First-principles data

Formula; Space group; Functional; Result
Cu4Ga2Sr3; C2/m; DFT (r2SCAN); "number of electrons in occupied 3d states per Cu atom 9.8; occupied Cu 3d band centre relative to E_F -3.08 eV; number of electrons in occupied 4s states per Ga atom 1.5; occupied Ga 4s band centre relative to E_F -6.33 eV; number of electrons in occupied 4p states per Ga atom 3.3; occupied Ga 4p band centre relative to E_F -2.14 eV"
Ba4PdSr2; C2/m; DFT (r2SCAN); "number of electrons in occupied 5p states per Ba atom 6.0; occupied Ba 5p band centre relative to E_F -14.57 eV; number of electrons in occupied 4d states per Pd atom 9.7; occupied Pd 4d band centre relative to E_F -3.01 eV"